First-principles data

wurtzite GaN (P63mc), Mg on Ga's site next to Sc on Ga's site, charge -1, atom: Sc with 4 N at 2.03 to 2.07 Å, part of the defect
functional: PBEsol ΔSCF on r2SCAN geometries
remark: such values missed their lab check, which had only other elements
Sc 2p XPS chemical shift vs. Sc on the Ga site (q = 0): -0.52 eV

HZO (HfZrO4) (Pc), (C_O–Sc_Hf) defect complex, polar orthorhombic phase, Hf and Zr in alternate (001) planes, charge +1, on the O site with 2 Hf at 2.04 to 2.13 Å and 1 Zr at 2.17 Å, atom: Sc with 6 O at 2.10 to 2.18 Å and 1 C at 2.24 Å, part of the defect
functional: HSE06 ΔSCF on r2SCAN geometries
remark: such values missed their lab check, which had only other elements; the ground state's spin is unsure
Sc 2p XPS chemical shift vs. Sc on the Hf site (q = -1): -0.75 eV